GaMoN5Zr2 in P1, triclinic by r2SCAN -> computed band gap 0.00 eV